Formula & Space group & Theory & Density of states within about 0.2 eV of the Fermi level [states/eV per atom] \\
\hline
MnTiCu & No. 129 & r²SCAN & 0.716 \\